DFT results

[r²SCAN+U] monoclinic PbV₆O₁₁ in Cc: opposite-spin valence band edge below the VBM = 0.07 eV, spin splitting between the conduction band edges = 0.73 eV
[r²SCAN+U] SrZnMnF6 in P312: opposite-spin valence band edge below the VBM = 2.11 eV, spin splitting between the conduction band edges = 0.30 eV
[DFT (r2SCAN)] triclinic Gd₃AlCrS₇ in P1: opposite-spin valence band edge below the VBM = 0.01 eV, spin splitting between the conduction band edges = 0.01 eV
[r²SCAN+rVV10] orthorhombic Sr₃CrP₃ in Cmce: opposite-spin valence band edge below the VBM = 0.72 eV, spin splitting between the conduction band edges = 0.58 eV
[r²SCAN+U+rVV10] trigonal K₃NaCr₂Br₉ in P3̄m1: opposite-spin valence band edge below the VBM = 1.21 eV, spin splitting between the conduction band edges = 2.34 eV
[r²SCAN+rVV10] orthorhombic CeSI in Pbca: opposite-spin valence band edge below the VBM = 1.29 eV, spin splitting between the conduction band edges = 0.40 eV
[r²SCAN+U] orthorhombic Gd₂MnSbO₇ in Imma: opposite-spin valence band edge below the VBM = 1.74 eV, spin splitting between the conduction band edges = 1.97 eV
[r²SCAN+U] monoclinic Ca₂NpVO₆ in P2₁/c: opposite-spin valence band edge below the VBM = 2.15 eV, spin splitting between the conduction band edges = 0.75 eV